Calculated properties

Zr2Rh5ZnB2 in P4/mbm, no. 127 by r2SCAN => magnetization M 0.00 μB per atom
LaCuTeS in P2$_{1}$/c by r2SCAN => magnetization M 0.00 μB per atom
Np$_{2}$NiIr$_{3}$ in R-3m by r2SCAN => spin polarization of the current (negative for minority spin) -5 %, lowest intraband plasma frequency over all polarization directions 3.60 eV, maximum directional plasma frequency ω$_{p}$,max 3.66 eV, resistivity × mean free path (ρλ) 11.6 10⁻¹⁶ Ω m², ρ$_{0λ}$ along the optimal transport axis 11.4 10⁻¹⁶ Ω m², ρ$_{0λ}$ along the worst transport axis 11.7 10⁻¹⁶ Ω m²
CsTl4Bi2 in Cmmm, (110) surface by r2SCAN (remark: on (110), next to Bi, Cs and Tl) => kinetic barrier to dissociative adsorption of H$_{2}$ gas with the r2SCAN meta-GGA 1.36 eV, r2SCAN energy of H$_{2}$ fragments coadsorbed on neighboring sites 1.22 eV, DFT-r2SCAN transition-state energy for bond cleavage in H$_{2}$ 1.36 eV
Y$_{3}$AgGa$_{3}$ in C2/m by r2SCAN => bulk modulus B 76 GPa
alpha-boric oxide by r2SCAN => G 50 GPa, E 113 GPa; vs lab value: B2O3 (amorphous): shear modulus 7 GPa, Young's modulus 17.5 GPa
Sr$_{24}$CrHf$_{5}$O$_{36}$ in P-3 by r2SCAN0 => heat of formation -3.15 eV/atom
BiSb$_{3}$Te$_{6}$ in R-3m, Ag in an interstitial position (Ag$_{i}$) by a hydrogen-like model (on r2SCAN+rVV10's band mass) (remark: a hydrogen-like estimate) => donor transition level below the conduction band minimum 0.00 eV, deepest defect level measured from the nearest band edge 0.00 eV
CsMoN$_{2}$ in Pbcm by r2SCAN => heat of formation -0.59 eV/atom
Ti$_{3}$Co$_{2}$Ga$_{3}$ in P4/mmm by r2SCAN => mass density 6.96 g/cm3, formation energy with respect to competing phases 117 meV atom⁻¹, cohesive energy E$_{c}$ 4.40 eV/atom, total density of states (TDOS) at E$_{F}$ 0.60 per eV per atom
Ag18PdN6Se5O18 in P1 by r2SCAN => magnetization M 0.04 μB per atom
AlSb2Te2Cl4 in P-1 by r2SCAN+rVV10 => G 6 GPa, E 16 GPa
Ca$_{3}$Pd$_{7}$Si$_{4}$ (10-1) surface in C2/m by r2SCAN => γ$_{surf}$ 1.23 J/m^2
ordered Cd$_{0.2}$Zn$_{0.8}$S in I-4 by r2SCAN+rVV10 => bulk modulus B 77 GPa
Cu$_{2}$ZnSiTe$_{2}$S$_{2}$ in C2 by r2SCAN, without spin-orbit coupling, over all directions => average electron effective mass 0.20 m₀
magnesium dibromide in P-3m1 by the RPA on parting layers (on PBEsol's orbitals, with r2SCAN+rVV10's spacing and relaxation) => E$_{exf}$ (RPA) 8.7 meV Å⁻²
KGeO(AsO4) in Cmce by r2SCAN => mass density 4.55 g/cm3, cohesive energy E$_{c}$ 4.43 eV/atom
magnesiochromite (magnesium chromite) by r2SCAN+U => largest atom-resolved magnetic moment 2.44 Bohr magnetons, saturation magnetization 0.00 T, FM stabilisation energy against the most favourable competing order -26 meV per magnetic atom; vs lab value: ordered moment 2.63 μB (for Cr, 4.2 K)
SrMg6In2 in P4/mmm, (001) surface by r2SCAN => γ$_{surf}$ 0.74 J/m^2
SrGaSn (10-13) surface in P6$_{3}$/mmc by r2SCAN+rVV10 => γ$_{surf}$ 0.79 J/m^2
Zr$_{5}$Te$_{8}$ in R-3m by r2SCAN+rVV10 => mass density 6.50 g/cm3, cohesive energy E$_{c}$ 4.88 eV/atom, total density of states (TDOS) at E$_{F}$ 0.523 per eV per atom
alpha-La$_{2}$W$_{2}$O$_{9}$, Al in an interstitial position (Al$_{i}$) by r2SCAN, against HSE06's band edges => deepest defect level measured from the nearest band edge 1.10 eV
PbHf$_{24}$Ge$_{7}$O$_{64}$ in P-42m by HSE06 => theoretical band gap including spin-orbit coupling 4.76 eV
KHoS$_{2}$ in R-3m by r2SCAN (remark: 4f moments left out) => magnetization M 0.00 μB per atom